Computed values

## amorphous indium-gallium oxide (1:2 In:Ga), O atom (of a hydroxyl; neighbours Ga at 1.94 Å (which has 4 O), In at 2.13 Å (6 O); H at 0.984 Å; 0.98 Å from the defect) at interstitial H (charge -1; as a hydroxyl; nearest metals Ga at 2.5 Å, In at 2.6 Å, Ga at 2.8 Å, In at 2.9 Å and Ga at 2.9 Å)
LAK on r2SCAN geometries results
remark: such values missed their lab check; a learned potential made the glass; metals trap two of the electrons, and in HSE06 such forms are almost never as stable as charge +1; includes a lasting rearrangement of the glass
quadrupole coupling C_Q of ¹⁷O: 6.81 MHz
field-gradient asymmetry η: 0.65

## α-quartz silica, complex formed by a Hf-on-Si substitution and a Sn-on-Si substitution, charge +1, spin 1/2, about C1 symmetry, nucleus: O with 1 Sn at 2.01 Å and 1 Hf at 2.28 Å, with the most spin
HSE06 results
isotropic ¹⁷O hyperfine coupling a: -44.3 MHz
axial ¹⁷O hyperfine coupling b (A∥ = a + 2b): -134 MHz
quadrupole coupling eQVzz/h of ¹⁷O: -13.8 MHz
field-gradient asymmetry η: 0.78
net spin on the atom (in its Voronoi cell): 0.925 electrons
net s spin on the atom (in its PAW sphere): 0.012 electrons